formula; space group; method; E_f [eV atom⁻¹]
monoclinic CuAuBi2Te6; Cm, #8; PBEsol; 0.0